Computed values

formula & space group & theory & resistivity × MFP, worst axis [×10⁻¹⁶ Ω m²] \\
\hline
orthorhombic Zr2Ir5Si3 & Cmc21 & r2SCAN & 73.1 \\